Computed values

Q: What does r2SCAN give for YCuS2 (P2/m) (300 K)?
A: The lattice thermal conductivity κ_L in the a direction is 2.2 W/(m·K), the lattice contribution to the b-axis thermal conductivity is 3.1 W/(m·K) and the c-axis phonon thermal conductivity k_ph is 2.0 W/(m·K).

Task: estimate the r2SCAN+rVV10 result for CoTaTe2 (P3m1) (600 K).
Answer: lattice contribution to the thermal conductivity 6.9 W/(m·K), κ_lat without phonon-isotope scattering 6.9 W/(m·K), lattice contribution to the thermal conductivity with 100 nm grains 4.5 W/(m·K), lattice thermal diffusivity α_L 4.0 mm²/s, isochoric heat capacity Cv 1.73 MJ/(m³ K) and specific-heat-weighted anharmonic phonon linewidth in percent of frequency 1.6

Task: estimate the r2SCAN+rVV10 result for dialuminum triselenide (Al2Se3) (P3m1) (300 K).
Answer: lattice thermal conductivity κ_L in the a direction 11 W/(m·K), lattice contribution to the b-axis thermal conductivity 11 W/(m·K) and c-axis phonon thermal conductivity k_ph 1.6 W/(m·K)

Q: What does r2SCAN give for CeHo3S6 (P21/m) (600 K)?
A: The lattice contribution to the thermal conductivity is 1.7 W/(m·K), the κ_lat without phonon-isotope scattering is 1.7 W/(m·K), the lattice contribution to the thermal conductivity with 100 nm grains is 1.4 W/(m·K), the lattice thermal diffusivity α_L is 1.0 mm²/s, the isochoric heat capacity Cv is 1.73 MJ/(m³ K) and the specific-heat-weighted anharmonic phonon linewidth in percent of frequency is 3.9.

Task: estimate the r2SCAN+rVV10 result for Sr2CaAs2 (Ibam) (300 K).
Answer: lattice contribution to the thermal conductivity 1.6 W/(m·K), κ_lat without phonon-isotope scattering 1.6 W/(m·K), lattice contribution to the thermal conductivity with 100 nm grains 1.3 W/(m·K), lattice thermal diffusivity α_L 1.3 mm²/s, isochoric heat capacity Cv 1.26 MJ/(m³ K) and specific-heat-weighted anharmonic phonon linewidth in percent of frequency 2.9

Task: estimate the r2SCAN+rVV10 result for CuAu-ordered InAlAs2 (P-4m2) (300 K).
Answer: lattice thermal conductivity κ_L in the a direction 27 W/(m·K), lattice contribution to the b-axis thermal conductivity 27 W/(m·K) and c-axis phonon thermal conductivity k_ph 20 W/(m·K)

Task: estimate the r2SCAN result for NdAlGe2O7 (P21/c) (at 600 K).
Answer: lattice contribution to the thermal conductivity 3.3 W/(m·K), κ_lat without phonon-isotope scattering 3.3 W/(m·K), lattice contribution to the thermal conductivity with 100 nm grains 2.6 W/(m·K), lattice thermal diffusivity α_L 1.1 mm²/s, isochoric heat capacity Cv 3.07 MJ/(m³ K) and specific-heat-weighted anharmonic phonon linewidth in percent of frequency 3.2

Task: estimate the r2SCAN+rVV10 result for KNaSe (Pnma) (300 K).
Answer: lattice contribution to the thermal conductivity 1.8 W/(m·K), κ_lat without phonon-isotope scattering 1.8 W/(m·K), lattice contribution to the thermal conductivity with 100 nm grains 1.5 W/(m·K), lattice thermal diffusivity α_L 1.2 mm²/s, isochoric heat capacity Cv 1.46 MJ/(m³ K) and specific-heat-weighted anharmonic phonon linewidth in percent of frequency 2.3

Q: What does r2SCAN give for La2Ta2O7F2 (C2/m) (600 K)?
A: The lattice contribution to the thermal conductivity is 3.2 W/(m·K), the κ_lat without phonon-isotope scattering is 3.2 W/(m·K), the lattice contribution to the thermal conductivity with 100 nm grains is 2.7 W/(m·K), the lattice thermal diffusivity α_L is 1.2 mm²/s, the isochoric heat capacity Cv is 2.72 MJ/(m³ K) and the specific-heat-weighted anharmonic phonon linewidth in percent of frequency is 5.3.

Q: What does r2SCAN give for Zn3ScGaO6 (R3m) (600 K)?
A: The lattice contribution to the thermal conductivity is 8.6 W/(m·K), the κ_lat without phonon-isotope scattering is 8.8 W/(m·K), the lattice contribution to the thermal conductivity with 100 nm grains is 6.1 W/(m·K), the lattice thermal diffusivity α_L is 2.6 mm²/s, the isochoric heat capacity Cv is 3.37 MJ/(m³ K) and the specific-heat-weighted anharmonic phonon linewidth in percent of frequency is 3.2.

Q: What does r2SCAN give for Sr2AgSbO6 (P21/c) (at 600 K)?
A: The lattice thermal conductivity κ_L in the a direction is 2.7 W/(m·K), the lattice contribution to the b-axis thermal conductivity is 2.4 W/(m·K) and the c-axis phonon thermal conductivity k_ph is 2.0 W/(m·K).

Q: What does r2SCAN+U give for K2NiO2 (I4/mmm) (300 K)?
A: The lattice thermal conductivity κ_L in the a direction is 3.3 W/(m·K), the lattice contribution to the b-axis thermal conductivity is 3.3 W/(m·K) and the c-axis phonon thermal conductivity k_ph is 4.8 W/(m·K).

Q: What does r2SCAN give for Ag2FeGeS4 (I-4) (300 K)?
A: The lattice contribution to the thermal conductivity is 0.89 W/(m·K), the κ_lat without phonon-isotope scattering is 0.89 W/(m·K), the lattice contribution to the thermal conductivity with 100 nm grains is 0.71 W/(m·K), the lattice thermal diffusivity α_L is 0.50 mm²/s, the isochoric heat capacity Cv is 1.77 MJ/(m³ K) and the specific-heat-weighted anharmonic phonon linewidth in percent of frequency is 4.2.

Q: What does r2SCAN give for InGa2N3 (Cmc21) (600 K)?
A: The lattice contribution to the thermal conductivity is 28 W/(m·K), the κ_lat without phonon-isotope scattering is 29 W/(m·K), the lattice contribution to the thermal conductivity with 100 nm grains is 13 W/(m·K), the lattice thermal diffusivity α_L is 9.3 mm²/s, the isochoric heat capacity Cv is 3.00 MJ/(m³ K) and the specific-heat-weighted anharmonic phonon linewidth in percent of frequency is 0.65.

Q: What does r2SCAN+rVV10 give for SrBi2SnS6 (R3) (at 300 K)?
A: The lattice contribution to the thermal conductivity is 1.3 W/(m·K), the κ_lat without phonon-isotope scattering is 1.3 W/(m·K), the lattice contribution to the thermal conductivity with 100 nm grains is 1.1 W/(m·K), the lattice thermal diffusivity α_L is 0.90 mm²/s, the isochoric heat capacity Cv is 1.47 MJ/(m³ K) and the specific-heat-weighted anharmonic phonon linewidth in percent of frequency is 4.8.

Task: estimate the r2SCAN result for Na5TaO5 (C2/c) (600 K).
Answer: lattice contribution to the thermal conductivity 1.8 W/(m·K), κ_lat without phonon-isotope scattering 1.8 W/(m·K), lattice contribution to the thermal conductivity with 100 nm grains 1.6 W/(m·K), lattice thermal diffusivity α_L 0.64 mm²/s, isochoric heat capacity Cv 2.82 MJ/(m³ K) and specific-heat-weighted anharmonic phonon linewidth in percent of frequency 7.7

Task: estimate the r2SCAN+rVV10 result for CuPS4 (C2/c) (300 K).
Answer: lattice thermal conductivity κ_L in the a direction 5.6 W/(m·K), lattice contribution to the b-axis thermal conductivity 0.47 W/(m·K) and c-axis phonon thermal conductivity k_ph 0.67 W/(m·K)

Q: What does r2SCAN give for NdBi2O4Br (P4/mmm) (600 K)?
A: The lattice contribution to the thermal conductivity is 2.9 W/(m·K), the κ_lat without phonon-isotope scattering is 2.9 W/(m·K), the lattice contribution to the thermal conductivity with 100 nm grains is 2.4 W/(m·K), the lattice thermal diffusivity α_L is 1.3 mm²/s, the isochoric heat capacity Cv is 2.19 MJ/(m³ K) and the specific-heat-weighted anharmonic phonon linewidth in percent of frequency is 7.0.

Q: What does r2SCAN give for AgPtTeO6 (C2/c) (600 K)?
A: The lattice thermal conductivity κ_L in the a direction is 5.8 W/(m·K), the lattice contribution to the b-axis thermal conductivity is 5.3 W/(m·K) and the c-axis phonon thermal conductivity k_ph is 1.7 W/(m·K).

Q: What does r2SCAN give for RbPdF3 (Pm-3m) (300 K)?
A: The lattice contribution to the thermal conductivity is 2.0 W/(m·K), the κ_lat without phonon-isotope scattering is 2.0 W/(m·K), the lattice contribution to the thermal conductivity with 100 nm grains is 1.8 W/(m·K), the lattice thermal diffusivity α_L is 0.82 mm²/s, the isochoric heat capacity Cv is 2.38 MJ/(m³ K) and the specific-heat-weighted anharmonic phonon linewidth in percent of frequency is 6.6.

Q: What does r2SCAN+rVV10 give for Ba3OTe2 (Pnma) (at 600 K)?
A: The lattice contribution to the thermal conductivity is 0.65 W/(m·K), the κ_lat without phonon-isotope scattering is 0.65 W/(m·K), the lattice contribution to the thermal conductivity with 100 nm grains is 0.58 W/(m·K), the lattice thermal diffusivity α_L is 0.57 mm²/s, the isochoric heat capacity Cv is 1.13 MJ/(m³ K) and the specific-heat-weighted anharmonic phonon linewidth in percent of frequency is 5.3.

Q: What does r2SCAN+rVV10 give for Sr5As2OSe (Cmc21) (at 600 K)?
A: The lattice thermal conductivity κ_L in the a direction is 1.1 W/(m·K), the lattice contribution to the b-axis thermal conductivity is 0.62 W/(m·K) and the c-axis phonon thermal conductivity k_ph is 0.58 W/(m·K).

Task: estimate the r2SCAN result for L21 Ru2TiSn (300 K).
Answer: lattice contribution to the thermal conductivity 20 W/(m·K), κ_lat without phonon-isotope scattering 24 W/(m·K), lattice contribution to the thermal conductivity with 100 nm grains 13 W/(m·K), lattice thermal diffusivity α_L 7.9 mm²/s, isochoric heat capacity Cv 2.51 MJ/(m³ K) and specific-heat-weighted anharmonic phonon linewidth in percent of frequency 0.28

Q: What does r2SCAN give for CoSnS (P21/c) (600 K)?
A: The lattice contribution to the thermal conductivity is 5.8 W/(m·K), the κ_lat without phonon-isotope scattering is 5.8 W/(m·K), the lattice contribution to the thermal conductivity with 100 nm grains is 3.3 W/(m·K), the lattice thermal diffusivity α_L is 2.4 mm²/s, the isochoric heat capacity Cv is 2.44 MJ/(m³ K) and the specific-heat-weighted anharmonic phonon linewidth in percent of frequency is 1.8.